Computed values

1. InAlO3 (P63/mmc): PBE+D3(BJ) hole eff. mass (directional harmonic avg.) 1.480 m_e
2. tetragonal YbZrS2F2 (P4mm, #99): PBEsol mass per unit volume 7.107 g/cc, average nearest-neighbour interatomic distance 2.420 Å, a 3.604 Å, cell length c 6.591 Å, mean distance d_avg of the 9 nearest atoms from the Yb site 2.581 Å
3. TaNb2BiO10 (Amm2): PBE computed bandgap 1.20 eV
4. CuPt-ordered Ga0.5Al0.5As, uniaxial strain ∥ [0001]: +1.5%: r2SCAN electron band mass 0.08 m_e